Calculated properties

BEEF-vdW predicts that the (100) face of IrLaMgGe₂ (I-4m2, #119) (d_slab = 10.4 Å) has a workfunction of 3.88 eV.
HSE06 predicts that substitutional Ga on the Zn site (site 1 of 3) in Zn₅HgTe₆ (R3, #146) (1 out of 10) has a calculated largest Eg near the Fermi energy of 1.230 eV and a calculated energy of the lowest unoccupied state relative to the highest occupied state of 0.000 eV.
PBEsol predicts that the (100) face of Nb₂TaC₃ (P4/nmm, #129) (d_slab = 7.9 Å) has a workfunction of 3.91 eV.
HISS gives GaAl₄Zn₃ (R-3m, #166) (remark: doubtful: the k-mesh, or the interpolation on it, may be too coarse) an elastic tensor component C44 of 54.95 GPa.
r²SCAN predicts that SnInAu₂Ba (I-4m2, #119) has a DOS near EF (about ±0.2 eV) of 0.446 states/eV per atom.
optB88-vdW predicts that substitutional Ga on the Nb site (3-fold site) in Nb₄Ba₅O₁₅ (P-3m1, #164) (1 out of 4) has a calculated largest Eg near the Fermi energy of 2.067 eV and a calculated energy of the lowest unoccupied state relative to the highest occupied state of 0.000 eV. Experimentally, undoped Nb4Ba5O15 (P-3m1) has a band gap of 3.8 eV.
LAK predicts that Ba2Sr2SeTe3 (Cmmm) has a heat of formation of -2.01 eV per atom.
r2SCAN-L predicts that substitutional Pb on the Ge site (next to 6 Pd and 3 Ti) in PdTiGe (P-62m, #189) (16.7% Pb substitution) (remark: doubtful: the average over energy may be far from the value at the Fermi level itself, and can even change the other way) has a DOS near EF (about ±0.4 eV) of 0.649 states/eV per atom.